First-principles data

NiGaF6 [P-1, triclinic] by r2SCAN+U → density 4.56 g/cc, energy above the lowest-energy combination of other phases 35 meV per atom
CoO2 [R-3m, rhombohedral] by r2SCAN linear response, Monte Carlo → Néel temperature from linear-response theory 77 K
LaB3O6 [P63, hexagonal], spin polarisation off by PBE → bulk modulus B 124 GPa
RhSCl [P-3m1, trigonal] by HSE06 → calculated minimum direct band gap 2.55 eV
Cs4CrSiP4 [C2/m, monoclinic] by r2SCAN+rVV10 → average volume per atom 32.3 Å3/atom
CaEu(CO3)2 [P21/m] by r²SCAN → density 4.14 g/cc, energy above the lowest-energy combination of other phases 26 meV per atom, crystal binding energy relative to isolated atoms 6.04 eV atom⁻¹
Li2PbO3 [C2/c, monoclinic] by r²SCAN → formation energy -1.57 eV atom⁻¹
LuAgS2 [I41md] by r2SCAN+rVV10 → average volume per atom 20.7 Å3/atom